Simulation summary

When a single palladium adatom at a close-packed step of Al(100) is calculated with r2SCAN+rVV10, the minimum Al distance at the step's foot is 2.43 Å and the magnitude of the Hirshfeld spin moment at the step's foot is 0.00 μB.